First-principles data

CoSi2 [Fm-3m], cleavage through a sheet of Fe on Co sites in the (111) plane, fluorite lattice, Fe sheet at 2.05 per nm² = 1 per 4 2D primitive cells, neutral cell, interplanar spacing at the cut 1.53 Å, Si termination on both cleaved faces
functional: r2SCAN meta-GGA
remark: not checked against measurements
change in unrelaxed cleavage energy per Fe atom with respect to the pristine crystal: -0.19 eV
peak tensile stress in unrelaxed cleavage: 30.6 GPa
relative change in maximum cleavage stress compared with the pristine crystal: -0.4 %